DFT results

DFT-r2SCAN gives the (10-10) surface of wurtzite zinc selenide (13.8 Å thick film) a mean nearest-neighbor separation of 2.410 Å, a z<sub>max</sub> − z<sub>min</sub> of the slab's atomic positions of 11.92 Å and a shortest interatomic contact of 2.326 Å.
revTPSS gives the (11-20) surface of Pb<sub>4</sub>SnS<sub>2</sub>Se<sub>3</sub> (R-3m) (8.6 Å thick film) (remark: doubtful: it includes the strain energy of another functional's geometry) a surface energy σ of 0.3 J m⁻².
DFT-PBEsol predicts that the (110) surface of MoGeSi (I4mm) (9.2 Å film) has a surface energy σ of 2.2 J m⁻².
HSE06@PBE predicts that the (001) surface of β-platinum(II) iodide (6.8 Å thick film) has an ionization energy of 6.1 eV.
DFT (LDA) predicts that a (111) thin film of La<sub>3</sub>Mg (thickness ≈ 9 Å) has a workfunction of 3.3 eV.
MEAM (force field) gives MnCo<sub>3</sub> (P4/mmm) a VRH shear modulus G of 45.71 GPa, an E<sub>VRH</sub> of 126.8 GPa, an elastic stiffness coefficient c<sub>11</sub> of 198.1 GPa, an elastic stiffness coefficient c<sub>12</sub> of 186.6 GPa, an elastic stiffness coefficient c<sub>13</sub> of 177.4 GPa and an elastic stiffness coefficient c<sub>33</sub> of 208.2 GPa.
DFT-PBE predicts that a cadmium dopant on an indium site in InAlS<sub>3</sub> (R3c) (1 of 6 replaced) (remark: doubtful: the moment doesn't fit the electron count, so bands are partly filled on this k-mesh) has a calculated widest gap in the density of states around E<sub>F</sub> of 1.338 eV and a calculated E<sub>gap</sub> (HOMO-LUMO) of 0.000 eV.
DFT-r2SCAN gives a (110) film of ScAg (about 7 Å thick, with Zn for the outermost Sc) a near-Fermi-level density of states (DOS, window half-width ≈ 0.2 eV) of 0.586 states/eV per atom.
DFT-PBEsol gives the (001) surface of Al<sub>2</sub>SiO<sub>5</sub> (Cmcm) (4.5 Å thick film) a mean nearest-neighbor separation of 1.740 Å, a z<sub>max</sub> − z<sub>min</sub> of the slab's atomic positions of 2.907 Å and a shortest interatomic contact of 1.660 Å.
DFT-PBE gives TiAlC2 (R-3m) (remark: without LO-TO splitting) an ω<sub>max</sub>(Γ) of 675 cm^-1.
DFT-PBEsol gives the (110) surface of RuFe2Ni (P4/mmm) (4.2 Å film) (remark: doubtful: the cells may differ in a second way, such as a distortion that only some of them made, so their differences needn't come from the stated change) a surface energy σ of 2.4 J m⁻².
DFT-PBE gives HfPtSe<sub>4</sub> (P-3m1) a near-Fermi-level density of states (DOS, window half-width ≈ 0.4 eV) of 0.127 states/eV per atom.